Within DD-r2SCAN, the H interstitial in 2H-WS₂ (space group P6₃/mmc, hexagonal) (overall spin moment 0 μB when the defect charge is +1, 1 μB when it is 0, metastable arrangement when it is +1) (remark: one vibration describes it poorly; from an extrapolated curve; such barriers missed their lab check, and real ones can be far lower) is found to have an electron capture barrier E_b (classical, CCD, initial charge state q = +1) of 0.01 eV, a ΔE_b for e⁻ capture (Marcus), initial charge state +1 of 0.00 eV and a nonradiative hole capture barrier in the Marcus approximation, charge state 0 before capture of 0.02 eV.
Re on Ga's site in beta-Ga2O3 (space group C2/m) (on the Ga site with 6 O neighbours at a mean 2.00 Å, net spin 2 μB at charge +2 and 3 μB at charge +1) was studied in HSE06 (remark: the carrier changes its orbital on the way; such barriers missed their lab check, and real ones can be far lower), where its electron capture barrier E_b (classical, CCD, initial charge state q = +2) equals 0.48 eV and its ΔE_b for e⁻ capture (Marcus), initial charge state +2 equals 0.51 eV.
Within r²SCAN, a substitutional Sb atom adjacent to a substitutional As atom in Si (overall spin moment 1 μB when the defect charge is +1, 0 μB when it is 0) (remark: it has rearranged away from the named sites; the pair isn't bound at some charges; one vibration describes it poorly; such barriers missed their lab check, and real ones can be far lower) is found to have a classical hole capture barrier at charge 0 from the configuration coordinate diagram of 0.00 eV.
The H interstitial adjacent to a vacancy on the N sublattice in beta-Si₃N₄ (N site, CN = 3 (Si), d_avg = 1.73 Å, M = 1 μB (q = +1), 0 μB (q = 0), metastable at q = +1) was studied in HSE06 (remark: one charge is never the lowest (negative U); from an extrapolated curve; such barriers missed their lab check, and real ones can be far lower), where its electron capture barrier E_b (classical, CCD, initial charge state q = +1) equals 1.89 eV, its ΔE_b for e⁻ capture (Marcus), initial charge state +1 equals 1.94 eV, its classical hole capture barrier at charge 0 from the configuration coordinate diagram equals 0.08 eV and its nonradiative hole capture barrier in the Marcus approximation, charge state 0 before capture equals 0.10 eV.
Si on C's site next to a vacancy of C in 4H-SiC (space group P63mc) (on the hexagonal site of C and the quasi-cubic site of C, net spin 0 μB at charge 0 and 1 μB at charge -1) was studied in HSE06 (remark: such barriers missed their lab check, and real ones can be far lower), where its electron capture barrier E_b (classical, CCD, initial charge state q = 0) equals 0.01 eV, its ΔE_b for e⁻ capture (Marcus), initial charge state 0 equals 0.01 eV and its nonradiative hole capture barrier in the Marcus approximation, charge state -1 before capture equals 2.43 eV.
Within HISS, Fe incorporated on the Mg sublattice in MgO (overall spin moment 4 μB when the defect charge is 0, 3 μB when it is -1) (remark: the carrier changes its orbital on the way; such barriers missed their lab check, and real ones can be far lower) is found to have an electron capture barrier E_b (classical, CCD, initial charge state q = 0) of 0.01 eV and a ΔE_b for e⁻ capture (Marcus), initial charge state 0 of 0.01 eV.
Interstitial N in AlN (overall spin moment 2 μB when the defect charge is +1, 1 μB when it is 0) was studied in r²SCAN (remark: from an extrapolated curve; such barriers missed their lab check, and real ones can be far lower), where its electron capture barrier E_b (classical, CCD, initial charge state q = +1) equals 1.26 eV.
The N interstitial in monoclinic ZrO₂ (overall spin moment 1 μB when the defect charge is +4, 0 μB when it is +3, metastable arrangement when it is +3) was studied in HSE06 (remark: one charge is never the lowest (negative U); such barriers missed their lab check, and real ones can be far lower), where its electron capture barrier E_b (classical, CCD, initial charge state q = +4) equals 1.30 eV.
Within DD-r2SCAN, Te on O's site in α-Al2O3 (space group R-3c) (net spin 0 μB at charge 0 and 1 μB at charge -1) (remark: one charge is never the lowest (negative U); one vibration describes it poorly; from an extrapolated curve; such barriers missed their lab check, and real ones can be far lower) is found to have an electron capture barrier E_b (classical, CCD, initial charge state q = 0) of 0.46 eV and a ΔE_b for e⁻ capture (Marcus), initial charge state 0 of 0.33 eV.
A vacancy on the Ga sublattice adjacent to S incorporated on the N sublattice in GaN (overall spin moment 3 μB when the defect charge is +1, 2 μB when it is 0, metastable arrangement when it is 0) was studied in r²SCAN (remark: the spin is unsure; from an extrapolated curve; such barriers missed their lab check, and real ones can be far lower), where its classical hole capture barrier at charge 0 from the configuration coordinate diagram equals 0.02 eV.
Within r²SCAN, Ru on Ti's site in rutile TiO2 (space group P42/mnm) (net spin 2 μB at charge +2 and 3 μB at charge +1) (remark: depends on the cell's size; the host also self-traps holes; from an extrapolated curve; such barriers missed their lab check, and real ones can be far lower) is found to have a classical hole capture barrier at charge +1 from the configuration coordinate diagram of 0.07 eV and a nonradiative hole capture barrier in the Marcus approximation, charge state +1 before capture of 0.08 eV.
A vacancy on the In sublattice adjacent to Mo incorporated on the In sublattice in bixbyite In₂O₃ (In sites: CN = 6 to O, d_avg = 2.18 Å, and CN = 6 to O, d_avg = 2.19 Å, M = 1 μB (q = +1), 0 μB (q = 0)) was studied in HISS (remark: one charge is never the lowest (negative U); such barriers missed their lab check, and real ones can be far lower), where its electron capture barrier E_b (classical, CCD, initial charge state q = +1) equals 0.08 eV and its ΔE_b for e⁻ capture (Marcus), initial charge state +1 equals 0.09 eV.
A substitutional P atom adjacent to a substitutional Bi atom in Ge (overall spin moment 0 μB when the defect charge is +2, 1 μB when it is +1) was studied in r²SCAN (remark: one charge is never the lowest (negative U); the pair isn't bound at some charges; from an extrapolated curve; such barriers missed their lab check, and real ones can be far lower), where its electron capture barrier E_b (classical, CCD, initial charge state q = +2) equals 0.21 eV, its ΔE_b for e⁻ capture (Marcus), initial charge state +2 equals 0.09 eV and its nonradiative hole capture barrier in the Marcus approximation, charge state +1 before capture equals 0.00 eV.
Cr on In's site in zinc-blende InP (space group F-43m) (net spin 2 μB at charge +1 and 3 μB at charge 0) was studied in HISS (remark: may be a broken-symmetry spin state; such barriers missed their lab check, and real ones can be far lower), where its classical hole capture barrier at charge 0 from the configuration coordinate diagram equals 0.01 eV and its nonradiative hole capture barrier in the Marcus approximation, charge state 0 before capture equals 0.01 eV.
The N interstitial adjacent to Ti incorporated on the Hf sublattice in monoclinic HfO₂ (space group P2₁/c, monoclinic) (overall spin moment 0 μB when the defect charge is +1, 1 μB when it is 0, metastable arrangement when it is 0) was studied in DD-r2SCAN (remark: one charge is never the lowest (negative U); the host also self-traps holes; such barriers missed their lab check, and real ones can be far lower), where its classical hole capture barrier at charge 0 from the configuration coordinate diagram equals 2.41 eV and its nonradiative hole capture barrier in the Marcus approximation, charge state 0 before capture equals 2.12 eV.
Ge incorporated on the Al sublattice in AlAs (overall spin moment 0 μB when the defect charge is +1, 1 μB when it is 0) was studied in DD-r2SCAN (remark: from an extrapolated curve; such barriers missed their lab check, and real ones can be far lower), where its electron capture barrier E_b (classical, CCD, initial charge state q = +1) equals 0.05 eV.
C incorporated on the O sublattice in ordered Hf₀.₅Zr₀.₅O₂ (space group Pc, monoclinic) (2Hf+2Zr-coordinated O site (mean 2.19 Å), net spin polarization 0 μB in the +4 charge state and 1 μB in the +3 charge state, +4 state taken in its metastable configuration) was studied in HSE06 (remark: it has rearranged away from the named sites; the host also self-traps holes; such barriers missed their lab check, and real ones can be far lower), where its classical hole capture barrier at charge +3 from the configuration coordinate diagram equals 0.23 eV and its nonradiative hole capture barrier in the Marcus approximation, charge state +3 before capture equals 0.17 eV.
Within r²SCAN, Cu incorporated on the Y sublattice in cubic Y₂O₃ (6-coordinate Y site, mean Y–O bond length 2.28 Å, spin-only moments 2 μB (charge +2) and 1 μB (charge +1)) (remark: the same atoms are lower as another defect; the spin is unsure; one charge would lose its carrier to a band; the host also self-traps holes; from an extrapolated curve; such barriers missed their lab check, and real ones can be far lower) is found to have a classical hole capture barrier at charge +1 from the configuration coordinate diagram of 0.31 eV and a nonradiative hole capture barrier in the Marcus approximation, charge state +1 before capture of 0.31 eV.
A vacancy on the O sublattice in argutite (GeO₂) (overall spin moment 0 μB when the defect charge is +2, 1 μB when it is +1) was studied in r²SCAN (remark: one charge is never the lowest (negative U); from an extrapolated curve; such barriers missed their lab check, and real ones can be far lower), where its electron capture barrier E_b (classical, CCD, initial charge state q = +2) equals 0.02 eV, its ΔE_b for e⁻ capture (Marcus), initial charge state +2 equals 0.03 eV and its nonradiative hole capture barrier in the Marcus approximation, charge state +1 before capture equals 0.06 eV.
Within HSE06, C on S's site in 2H-MoS2 (space group P63/mmc) (net spin 0 μB at charge 0 and 1 μB at charge -1) (remark: such barriers missed their lab check, and real ones can be far lower) is found to have an electron capture barrier E_b (classical, CCD, initial charge state q = 0) of 0.10 eV, a ΔE_b for e⁻ capture (Marcus), initial charge state 0 of 0.49 eV, a classical hole capture barrier at charge -1 from the configuration coordinate diagram of 1.32 eV and a nonradiative hole capture barrier in the Marcus approximation, charge state -1 before capture of 0.27 eV.
Within HISS, Li incorporated on the Zn sublattice adjacent to Li incorporated on the Zn sublattice in InGaZnO₄ (space group P2/m, monoclinic) (no cation disorder, net spin moment 0 μB in charge state 0 and 1 μB in charge state -1, charge state -1 being a metastable configuration) (remark: one vibration describes it poorly; from an extrapolated curve; such barriers missed their lab check, and real ones can be far lower) is found to have an electron capture barrier E_b (classical, CCD, initial charge state q = 0) of 0.59 eV, a ΔE_b for e⁻ capture (Marcus), initial charge state 0 of 0.12 eV and a nonradiative hole capture barrier in the Marcus approximation, charge state -1 before capture of 0.46 eV.
A vacancy on the Sn sublattice in rutile SnO₂ (space group P4₂/mnm, tetragonal) (overall spin moment 2 μB when the defect charge is -2, 1 μB when it is -3) was studied in DD-r2SCAN (remark: one charge is never the lowest (negative U); from an extrapolated curve; such barriers missed their lab check, and real ones can be far lower), where its classical hole capture barrier at charge -3 from the configuration coordinate diagram equals 0.74 eV.
Cu incorporated on the B sublattice in zinc-blende BAs (overall spin moment 1 μB when the defect charge is -1, 0 μB when it is -2) was studied in DD-r2SCAN (remark: such barriers missed their lab check, and real ones can be far lower), where its electron capture barrier E_b (classical, CCD, initial charge state q = -1) equals 1.95 eV, its ΔE_b for e⁻ capture (Marcus), initial charge state -1 equals 1.40 eV and its nonradiative hole capture barrier in the Marcus approximation, charge state -2 before capture equals 1.98 eV.
Within HSE06, vanadium (V, which isn't a vacancy) on Al's site in rhombohedral LaAlO3 (space group R-3c) (net spin 0 μB at charge +2 and 1 μB at charge +1) (remark: the carrier changes its orbital on the way; from an extrapolated curve; such barriers missed their lab check, and real ones can be far lower) is found to have an electron capture barrier E_b (classical, CCD, initial charge state q = +2) of 2.32 eV.
A vacancy on the Zn sublattice adjacent to Ga incorporated on the Zn sublattice in ZnO (overall spin moment 2 μB when the defect charge is +1, 1 μB when it is 0) was studied in r²SCAN (remark: less sure for a partly filled level; one charge would lose its carrier to a band; from an extrapolated curve; such barriers missed their lab check, and real ones can be far lower), where its electron capture barrier E_b (classical, CCD, initial charge state q = +1) equals 1.33 eV.